| Compound | Space group | Case | Functional | Remark | Work function [eV] |
|---|---|---|---|---|---|
| Mo3Si (trimolybdenum silicide) | Pm-3n | free-standing (100) slab, 1.41 nm thick,, 11-atomic-layer film, mixed Mo–Si termination at each surface | DFT (r2SCAN) | this method missed its lab check on elements' work functions | 4.62 |